Computed values

* Cl–Si(100)(2×1) with one Si–Cl bond per dimer atom, surface Si atom (bonded to Cl and 2 Si, and to C of the adsorbate; 1.8 Å below the adsorbate-free surface's top heavy atom) beside reacted HCHO (inserted into a surface Si-Si bond), coverage 0.85 × 10¹⁴ cm⁻²: HSE06 ΔSCF on r²SCAN+rVV10 geometries (remark: other products may be lower) Si 2p3/2 BE (vs. E_vac of the adsorbate-free surface, one-point calibration to experiment) 105.95 eV, ΔEB(Si 2p3/2) relative to the substrate line 0.88 eV
* buckled-dimer Si₀.₅Ge₀.₅(100)p(2×2) surface without adsorbates, surface Si atom (bonded to Si and 2 Ge, and to F of the adsorbate; 0.5 Å below the adsorbate-free surface's top heavy atom; one of 2 alike) beside reacted WF6 (split into F5W (on Ge and Si) and F (on Si)), coverage 0.82 × 10¹⁴ cm⁻²: PBEsol ΔSCF on r²SCAN+rVV10 geometries (remark: its lab check passed, but had no case like this; one random arrangement of the alloy; other products may be lower; less sure, as electrons probably drifted into a level that the hole pulls down) Si 2p3/2 BE (vs. E_vac of the adsorbate-free surface, one-point calibration to experiment) 105.22 eV, ΔEB(Si 2p3/2) relative to the substrate line 0.93 eV
* bare (0001) β-Si₃N₄, surface Si atom (bonded to 3 N, and to N of the adsorbate; 0.2 Å below the adsorbate-free surface's top heavy atom) beside reacted SiH2(NEt2)2 (split into C8H21N2Si (on N and Si) and H (on Si)), coverage 0.67 × 10¹⁴ cm⁻²: r²SCAN ΔSCF on r²SCAN+rVV10 geometries (remark: its lab check passed, but had no case like this; the surface is metastable, as it has a lower form; other products may be lower) Si 2p3/2 BE (vs. E_vac of the adsorbate-free surface, one-point calibration to experiment) 107.09 eV, ΔEB(Si 2p3/2) relative to the substrate line 0.28 eV, initial-state contribution to the Si 2p3/2 core-level shift relative to the substrate peak 0.35 eV, final-state relaxation term in BE(Si 2p3/2) − BE(substrate Si 2p3/2) -0.07 eV
* amorphous SiO2 with 4.1 Si-CH3 per nm², surface Si atom (bonded to 3 O, and to N of the adsorbate; 1.5 Å below the adsorbate-free surface's top heavy atom) beside reacted atomic N (turned into CH3N (with CH3 from the slab, on Si)), coverage 0.69 per nm²: PBEsol ΔSCF on r²SCAN+rVV10 geometries (remark: its lab check passed, but had no case like this; one small patch, and a learned potential made the glass; other products may be lower) Si 2p3/2 BE (vs. E_vac of the adsorbate-free surface, one-point calibration to experiment) 107.48 eV, ΔEB(Si 2p3/2) relative to the substrate line -0.35 eV